First-principles data

## ZnInGaO4 in R3m, Nb on In's site, with the pure elements as reservoirs
r2SCAN with HSE06 band edges results
remark: not checked against measurements
formation energy with Fermi level in mid gap: -4.16 eV
most stable charge with Fermi level in mid gap: 2 e

## the aqueous cleavage of the In-N bond of In(OH)2(H2O)-NH2 (a cluster model of InN) by water, 3 further explicit waters, in pure water, hydrolysis
LC-ωPBE-D3(BJ)/SMD//B3LYP-D4 results
remark: this method missed its lab check; the change with temperature is unreliable; the metal has fewer neighbors than in many solids, so may react far more easily than its film; the metal may hold too few waters; ωB97M-V's barriers on metals are below measured ones
log10 of the Eyring rate per bond in s⁻¹ (80 °C, in pure water): 5.2
log10 of the Eyring rate per bond in s⁻¹ (160 °C, in pure water): 5.0

## Zr(NMe2)4 adsorbed on amorphous SiO2 with 4.1 Si-CH3 per nm², coverage 0.69 per nm², intact
r2SCAN+rVV10 results
remark: not checked against measurements; one small patch, and a learned potential made the glass
adsorption energy (negative if bound): -0.82 eV

## splitting of surface-bound SiOC(CH<sub>3</sub>)(CHC(CH<sub>3</sub>)(O)) into surface-bound acac and one Si adatom on the (211) face of Rh, acac: acetylacetonate
RPBE//rev-vdW-DF2 results
remark: not checked against measurements
reaction energy (each species adsorbed separately): 0.14 eV

## cubic ordered In<sub>0.75</sub>Al<sub>0.25</sub>As in No. 215, Ge substitutional on As, ordered alloy, under the most favorable growth conditions for the defect, Δμ_Ge = 0 eV and Δμ_As = -0.72 eV relative to the elemental phases
r2SCAN+rVV10 with HSE06 band edges results
remark: not checked against measurements
formation energy with Fermi level at valence band top (charge -1): 1.31 eV
formation energy with Fermi level in mid gap: 0.79 eV

## cleavage of the W–O bond by HF in water for the WO<sub>2</sub>(OH)-OWO<sub>2</sub>OH cluster model of WO<sub>3</sub>, 1 M etchant, 3 more waters treated explicitly, bond from the metal to the incoming group forms first
r2SCAN-D4/SMD//B3LYP-D4 results
remark: this method missed its lab check; the metal has fewer neighbors than in many solids, so may react far more easily than its film; the metal may hold too few waters; ωB97M-V's barriers on metals are below measured ones; forms with a further bridge, which can be much lower, were left out
Gibbs energy barrier at 25 °C (largest rise from the reactants or any minimum reached first): 39.6 kJ/mol
log10 of the Eyring rate per bond in s⁻¹ (25 °C, 1 mol/L of etchant): 5.9

## the reaction CH3C(O)O* → CH2C(O)O* + H* on Mo(111)
RPBE//rev-vdW-DF2 results
remark: not checked against measurements
reaction energy (each species adsorbed separately): -0.12 eV

## gas-phase oxidative addition MoCp(CO)(NO) + CH4 → MoH(CH3)Cp(CO)(NO)
PBE0-D3(BJ)//ωB97X-D3(BJ) (ωB97X-V for some structures) results
remark: the same calculation in ωB97M-V missed its lab check on transition metals' reaction enthalpies
reaction enthalpy at 298 K: -35.8 kJ/mol

## CH<sub>3</sub>CHCHC(ads) on NbSi<sub>2</sub>(10-12) with Si termination
rev-vdW-DF2 results
shortest bond from adsorbate C to surface Si: 1.87 Å
shortest bond from adsorbate C to surface Nb: 2.39 Å
longest C-C bond length within the adsorbate: 1.52 Å
C-H bond length within the adsorbate: 1.10 Å

## electron-impact production of O⁺ from gaseous ReO with neutral Re and 2 free electrons in the final state
CCSD(T)//ωB97X-D3(BJ) results
remark: not checked against measurements; some of this molecule's thresholds have a large triples correction; a ground state's spin is unsure; lacks the spin-orbit correction
thermochemical threshold energy at 0 K: 18.38 eV

## gaseous CuF2, name: copper difluoride
ωB97M-V without VV10//ωB97X-D3(BJ) results
remark: not checked against measurements
mean static electronic polarizability: 3.23 Å³

## amorphous indium gallium oxide with an atomic In:Ga ratio of 3:1, O atom (bonded to 2 In and 1 Ga; 3.19 Å from the defect) (the lower in coupling of 2 such) at an O vacancy (charge 0; the missing O was bonded to 3 In and 1 Ga; nearest metals In at 1.9 Å, In at 2.2 Å, In at 2.5 Å, Ga at 3.1 Å and Ga at 3.5 Å)
LAK on r2SCAN geometries results
remark: such values missed their lab check; a learned potential made the glass; it may ionize in a larger cell; includes a lasting rearrangement of the glass
quadrupole coupling C_Q of ¹⁷O: 4.30 MHz

## orthorhombic NiSi in No. 62, Ru in an interstitial position
r2SCAN results
remark: not checked against measurements; it pushes an atom of Ni off its site
solution energy (against bulk Ru): 0.58 eV

## wurtzite GaN in P63mc, Au on Ga's site, net spin 2 μB at charge 0 and 1 μB at charge -1
HSE06 results
remark: from an extrapolated curve; such barriers missed their lab check, and real ones can be far lower
classical capture barrier from the configuration-coordinate curves (electron capture at charge 0): 0.95 eV
classical capture barrier from the configuration-coordinate curves (hole capture at charge -1): 0.84 eV

## silicon atom replacing aluminum at the Σ3 [1-10](112) symmetric tilt grain boundary in RuAl of CsCl type, Al-site substitution, d = 1.4 Å from the GB plane, GB area per solute 0.87 nm²
r2SCAN results
remark: not checked against measurements; the host has moments that may be an artifact
segregation energy from a substitutional site in bulk RuAl (negative if bound): 0.14 eV

## anion dissociation (SnFCl⁻ → SnCl⁻ + F, gas phase)
ωB97M-V//ωB97X-D3(BJ) results
remark: not checked against measurements
dissociation energy at 0 K: 5.12 eV

## otherwise H-covered Si(001)-2×1, band of the Ge-Si stretch of SiH3 bonded to Ge (2 modes per cell) at the reacting site after the step Si2H6(g) → SiH3* + SiH3* (at the two atoms of one dimer (bare Ge and bare Ge)), 2.4 nm² cell
rev-vdW-DF2 results
remark: the product may have lower forms
harmonic wavenumber (intensity-weighted mean): 336 cm-1

## Ni in Fm-3m, Ni migration by the vacancy mechanism, path: a nearest-neighbour hop
PBEsol results
remark: the same calculation in RPBE missed its lab check
lowest principal value of the saddle's elastic dipole less the ground state's orientation average (positive if it expands the crystal): -0.6 eV
middle principal value of the saddle's elastic dipole less the ground state's orientation average (positive if it expands the crystal): -0.4 eV
highest principal value of the saddle's elastic dipole less the ground state's orientation average (positive if it expands the crystal): 8.2 eV

## amorphous gallium zinc oxide with an atomic Ga:Zn ratio of 1:5, O atom (bonded to 1 Ga and 2 Zn; 3.24 Å from the defect) at an O vacancy (charge 0; the missing O was bonded to 4 Zn; nearest metals Zn at 1.6 Å, Zn at 1.7 Å, Zn at 1.7 Å, Zn at 1.9 Å and Zn at 3.7 Å)
r2SCAN results
remark: such values missed their lab check; a learned potential made the glass
quadrupole coupling C_Q of ¹⁷O: 4.05 MHz
field-gradient asymmetry η: 0.87

## trigonal YAl<sub>2</sub>Si<sub>2</sub> in No. 164, r2SCAN-optimized geometry
PBEsol + Boltzmann transport with a constant relaxation time results
remark: the same calculation in r2SCAN missed its lab check on Hall coefficients for a constant mean free path; so anisotropic that a polycrystal's value can lie far from the mean
ordinary weak-field Hall coefficient at 295 K (negative if electron-like) (field along a): -1.81 ×10⁻¹⁰ m³/C
ordinary weak-field Hall coefficient at 295 K (negative if electron-like) (field along c): -1.90 ×10⁻¹⁰ m³/C
ordinary weak-field Hall coefficient at 295 K (negative if electron-like) (averaged over directions): -1.84 ×10⁻¹⁰ m³/C

## reaction CH<sub>3</sub>C(a) → CH<sub>2</sub>C(a) + H(a) on IrSi(011), Si termination, b < a < c axis convention
optB88-vdW//rev-vdW-DF2 results
remark: the same calculation in rev-vdW-DF2 missed its lab check
activation barrier from the adsorbed reactant: 0.85 eV

## rutile SnO<sub>2</sub>, O-site vacancy neighboring a Ga substitutional on Sn, energetically preferred configuration in each charge state
HSE06 results
remark: not checked against measurements
change in formation energy at a hydrostatic volume change of -1.5% (charge +1, Fermi level at the valence band top): -75 meV
change in formation energy at a hydrostatic volume change of +1.5% (charge +1, Fermi level at the valence band top): 58 meV
change in formation energy at -2% biaxial strain in the (001) plane (charge +1, Fermi level at the valence band top): -201 meV
change in formation energy at +2% biaxial strain in the (001) plane (charge +1, Fermi level at the valence band top): 95 meV
change in formation energy at -1% strain under uniaxial stress along [100] in the most favourable orientation (charge +1, Fermi level at the valence band top): -19 meV
change in formation energy at +1% strain under uniaxial stress along [100] in the most favourable orientation (charge +1, Fermi level at the valence band top): 10 meV

## gaseous HfOF⁻, singlet, anion of: fluorooxohafnium
ωB97X-D3(BJ) results
Hirshfeld charge on the Hf atom: -0.05 e
Hirshfeld charge on the O atom: -0.60 e
Hirshfeld charge on the F atom: -0.35 e

## amorphous In<sub>2</sub>O<sub>3</sub>, In atom (bonded to 5 O and 1 H; to 6 O without the defect; 2.18 Å from the defect) at an O vacancy holding two H (charge 0; as two H on metals; the missing O was bonded to 4 In; nearest metals In at 2.0 Å, In at 2.2 Å, In at 2.3 Å, In at 2.6 Å and In at 3.7 Å)
HSE06 on r2SCAN geometries results
remark: such values missed their lab check, which had only other elements; a learned potential made the glass
quadrupole coupling C_Q of ¹¹⁵In: 210 MHz

## aqueous [Ni(C<sub>6</sub>H<sub>5</sub>O<sub>7</sub>)(OH)(H<sub>2</sub>O)<sub>2</sub>]²⁻ ion, octahedral, triplet, ligand bound by 1 alcohol OH and 2 carboxyl O, protonated at coordinated alcohol O; ligand, in any protonation state: citrate
B3LYP-D4/C-PCM with no outer waters results
bond length from Ni to the ligand's carboxyl O: 2.072 Å
bond length from Ni to the ligand's alcohol OH: 2.088 Å
bond length from Ni to hydroxide: 1.991 Å
shortest bond length from Ni to water: 2.148 Å
longest bond length from Ni to water: 2.163 Å

## reaction Ru(CH2CHCH2)2(cod)* → Ru(CH2CHCH2)(CH2CHCH)(cod)* + H* on Ru(0001), cod: 1,5-cyclooctadiene
RPBE//rev-vdW-DF2 results
remark: it probably has a faster way to split
energy of the transition state relative to the gas-phase reactant: 0.72 eV

## dissociative attachment of a free electron to TeBr<sub>3</sub> (gas phase, products TeBr<sub>2</sub>⁻ and Br)
r2SCAN-D4//ωB97X-D3(BJ) results
remark: not checked against measurements
thermochemical threshold energy at 0 K: -1.39 eV

## ZrC in Fm-3m, Ru migration by the vacancy mechanism, on C's site, paired with a vacancy of C
RPBE on r2SCAN geometries results
remark: not checked against measurements
solute-vacancy binding energy (positive if they attract): 0.61 eV

## the gas-phase dissociative ionization e⁻ + triazole → C2H2N3 (SMILES C1=NC=N[N]1) + H⁺ + 2 e⁻, parent molecule: 1,2,4-triazole
ωB97M-V//ωB97X-D3(BJ) results
thermochemical threshold energy at 0 K: 18.09 eV

## gas-phase dissociation SiH3CH2SiH2Me⁺ → SiH3CH2SiH2⁺ (rearranged) + CH3, parent molecule: 1,3-disilabutane
ωB97M-V//ωB97X-D3(BJ) results
remark: not checked against measurements
dissociation energy at 0 K: 0.75 eV

## amorphous Ga2O3, Ga atom (bonded to 4 O; 2.94 Å from the defect) at interstitial H (charge -1; as a hydroxyl; nearest metals Ga at 2.4 Å, Ga at 2.5 Å, Ga at 2.5 Å, Ga at 2.6 Å and Ga at 2.9 Å)
r2SCAN results
remark: not checked against measurements; a learned potential made the glass; metals trap two of the electrons, and in HSE06 such forms are almost never as stable as charge +1; without the cell's charged background, about 0.2 eV higher per unit of positive charge; with the core hole its sign may differ
initial-state Ga 1s binding-energy shift (relative to its element's mean in the defect-free film): 0.07 eV
initial-state Ga 1s binding-energy shift (relative to the same atom without the defect): -0.03 eV

## amorphous multicomponent oxide with In, Ga and Zn cations in a mole ratio of 2:1:1, O atom (of a hydroxyl; neighbours Zn at 2.06 Å (which has 5 O), Ga at 2.08 Å (5 O), In at 2.12 Å (6 O); H at 0.997 Å; 1.0 Å from the defect) at interstitial H (charge +1; as a hydroxyl; nearest metals Zn at 2.5 Å, Ga at 2.5 Å, In at 2.6 Å, Ga at 2.7 Å and In at 2.8 Å), broadened by 1 eV, energy scale aligned to the experimental peak of ZnO
r2SCAN with a full core hole results
remark: not checked against measurements; a learned potential made the glass
peak cross-section of the O K-edge absorption (1st of 2 peaks): 1.24 Mb
peak cross-section of the O K-edge absorption (2nd of 2 peaks): 1.30 Mb